Crystal; Space group; Method; Result
RhPdZnGa; F-43m, #216; PBEsol; lowest optical phonon at the zone centre (negative if imaginary) 153.3 cm⁻¹
Ca2Ag8ZnHg; P-6m2, #187; PBEsol; volume 20.2 Å³ per atom